[PET-MAD-S 1.6 (machine-learned potential)] CuPt-ordered GaAs0.5Sb0.5: E_form = -0.3 eV/atom